Calculations on the Ga_As substitutional defect near the Al2O3/In0.5Ga0.5As(001) interface (cation-terminated In0.5Ga0.5As face) (4.7 Å deep in In0.5Ga0.5As from its bottom cation-terminated (001) interface with Al2O3 (interface 2), site with 2 Ga and 2 In nearest neighbors) with DFT (r2SCAN) (remark: one site in one model; shallow levels aren't counted) yield a stable charge with the Fermi level at the VBM of In0.5Ga0.5As of 0.00 e and a stable charge with the Fermi level at the CBM of In0.5Ga0.5As of -1 e.